First-principles data

| Crystal | Space group | System | Theory | Remark | Result |
|---|---|---|---|---|---|
| VWAuPt | Pmmm, no. 47 | fixed VWRhPt cell | HSE12s | - | DOS within ~0.2 eV of E_F 0.712 states/eV per atom; Fermi-surface average of v_F 3.914 10⁵ m/s |
| Sc2AgSn | Fm-3m | on the lattice of Y2AgSn | TPSS | - | DOS within ~0.2 eV of E_F 1.244 states/eV per atom; Fermi-surface average of v_F 1.830 10⁵ m/s |
| CoPt3 | Pm-3m, no. 221 | - | r2SCAN | doubtful | DOS within ~0.2 eV of E_F 0.747 states/eV per atom; Fermi-surface average of v_F 4.143 10⁵ m/s; spin polarization ratio near the Fermi energy -14.82 % |
| V6N | P-31m | - | r2SCAN+rVV10 | - | DOS within ~0.2 eV of E_F 1.285 states/eV per atom |